{"formula": "wurtzite zinc oxide", "case": "S_O-Ag_Zn", "xc": "r²SCAN", "transition level above valence band (+3/0) [eV]": -0.29, "transition level above valence band (0/-1) [eV]": 0.81}
{"formula": "CuAu-I ordered InGaAs2", "sg": "P-4m2", "case": "S on As's site next to a vacancy of In, an ordered alloy", "xc": "r²SCAN", "transition level above valence band (0/-1) [eV]": -0.01, "transition level above valence band (-1/-2) [eV]": 0.34}
{"formula": "GaScSr2S5", "sg": "Cmc21", "case": "Mg_Sc defect", "xc": "r²SCAN with HSE06 band edges", "transition level above valence band (+1/0) [eV]": 0.50, "transition level below conduction band (+1/0) [eV]": 2.43, "transition level above valence band (0/-1) [eV]": 0.65, "transition level below conduction band (0/-1) [eV]": 2.28}
{"formula": "In2Ba3O6", "sg": "I4/mmm", "case": "H_i defect", "xc": "DD-RSH-CAM", "transition level above valence band (+1/-1) [eV]": 2.73, "transition level below conduction band (+1/-1) [eV]": 0.38}
{"formula": "C16H8F4N2S2", "sg": "P21/c", "case": "Vac_N defect", "xc": "DD-RSH-CAM", "transition level above valence band (+1/0) [eV]": 0.66, "transition level below conduction band (+1/0) [eV]": 4.64, "transition level above valence band (0/-1) [eV]": 3.70, "transition level below conduction band (0/-1) [eV]": 1.61}
{"formula": "Ti2PtBa4O10", "sg": "Cmce", "case": "K_Ba defect, crystallographic site 8f, atomic coordinates (0, 0.23, 0.1)", "xc": "HSE06", "remark": "further charges may be stable", "transition level above valence band (0/-1) [eV]": 0.52, "transition level below conduction band (0/-1) [eV]": 3.19}
{"formula": "4H-silicon carbide", "case": "O_C-Ge_Si", "xc": "HSE06", "transition level above valence band (+2/+1) [eV]": 1.85, "transition level below conduction band (+2/+1) [eV]": 1.29, "transition level above valence band (+1/0) [eV]": 2.19, "transition level below conduction band (+1/0) [eV]": 0.95}
{"formula": "zircon-type hafnium silicate", "case": "B_Si-Al_Si", "xc": "PBE0", "remark": "the host may rearrange around Al_Si–B_Si(+1); Al_Si–B_Si can rearrange into a lower defect", "transition level above valence band (+1/0) [eV]": 0.84}